Computed values

PET-OMAD-S (machine-learned potential) gives Sn2 Ti3 Zr3 (space group Pm) a heat of formation of -0.34 eV atom⁻¹.